DFT results

Calculations on a surface O atom (bonded to 2 Hf, and to Zr of the adsorbate; 0.7 Å below the adsorbate-free surface's top heavy atom) beside the adsorbed product of the step O-H* + O-Zr(C5H5)(NMe2)2* → (O)2Zr(C5H5)(NMe2)* + HNMe2 (earlier: ZrCp(NMe2)3 binds at O-H and loses NMe2 as HNMe2) on hydroxylated monoclinic HfO₂ (1̄11) facet with 2.3 terminal OH and 2.3 μ-OH groups per nm² (surface concentration Γ = 0.76 nm⁻²) with HSE06 ΔSCF on r2SCAN+rVV10 geometries (remark: its lab check passed, but had no case like this; the product may have lower forms) yield a core-level O 1s binding energy (from the vacuum level of the adsorbate-free surface, calibrated to one measured line) of 534.71 eV and a core-level O 1s binding-energy shift (relative to the substrate's own line) of -0.48 eV.
With PBEsol ΔSCF on r2SCAN+rVV10 geometries, we obtain for an O atom (in a molecule with no bond to the surface; bonded to C and Si; one of 3 alike) of intact adsorbed Si(nPr)(OMe)3 on SiO₂(101) (α-cristobalite, OSiMe3: 2.4 nm⁻², OH: 2.4 nm⁻²) (surface concentration Γ = 0.61 nm⁻²) (remark: its lab check passed, but had no case like this; one of several forms of this termination) a core-level O 1s binding energy (from the vacuum level of the adsorbate-free surface, calibrated to one measured line) of 537.43 eV and a core-level O 1s binding-energy shift (relative to the substrate's own line) of 0.20 eV.